At the r²SCAN+rVV10 level, the (11-20) NaPbI3 surface (P3m1) (atoms: as cut) shows a semilocal ionization energy of 5.50 eV and an electron affinity χ from a semilocal functional of 3.80 eV.